First-principles data

We ran DFT (PBEsol) on Se (Pm-3m) and found that its density of states within about 0.2 eV of the Fermi level is 0.484 states/eV per atom and its mean Fermi velocity is 16.23 10⁵ m/s.
We ran hybrid DFT (HSE06) on the (10-10) surface of β-sodium azide (6.3-Å-thick slab) and found that its computed band gap is 3.65 eV.
We ran DFT (r2SCAN) on a neutral Mn vacancy in Ca2MnO4 (Cmce) (28-atom cell) (remark: not the ground state) and found that its net spin moment of the cell is 9.001 μB and its largest spin moment on one atom is 2.699 μB.
When Ti4Cu3Ag3 (Amm2) is calculated with hybrid DFT (HSE06) (remark: not the ground state), the volume is 15.7 Å³/atom.
We ran DFT (r2SCAN) on monoclinic scandium(III) oxide and found that its lattice constant a is 13.24 Å, its lattice constant b is 3.192 Å and its lattice constant c is 7.995 Å.
We ran hybrid DFT (HSE06) on Hf3Zr3FeSn2 (P-62m) and found that its density of states within about 0.4 eV of the Fermi level is 0.638 states/eV per atom and its energy of mixing from Zr6FeSn2 and Hf6FeSn2 in the P-62m structure is 29.42 meV/atom.
When Cr4AlTe8 (F-43m) is calculated with DFT (PBEsol), the elastic constant C44 is 9.97 GPa, the largest spin moment on one atom is 2.928 μB, the Poisson's ratio (Hill average) is 0.374, the longitudinal speed of sound in a polycrystal is 2.989 km/s, the transverse speed of sound in a polycrystal is 1.341 km/s and the elastic Debye temperature is 151.7 K.
We ran hybrid DFT (HSE06) on the (110) surface of SnCoGe (F-43m) (14.5-Å-thick slab) (remark: doubtful: it includes the strain energy of another functional's geometry) and found that its surface energy is 1.10 J/m2.